Computed values

[HSE06] near-interfacial nitrogen vacancy in the Si₃N₄/GaN(11̄00) system, at a depth of 2.5 Å in amorphous Si₃N₄ from interface 2, 3-fold coordinated by Si (remark: one site in one model; this method missed its lab check): effective correlation energy U for defect charge q = +1 = 2.34 eV, effective correlation energy U for defect charge q = 0 = 0.67 eV
[PW6B95-D3(BJ)//ωB97X-D3(BJ)] the gas-phase ligand exchange WCl5 + GeH4 → WHCl4 + GeH3Cl (remark: not checked against measurements; strong spin-orbit coupling is left out): H(TS) − H(separated reactants) at 298 K on the doublet (S = 1/2) surface = 63.8 kJ mol⁻¹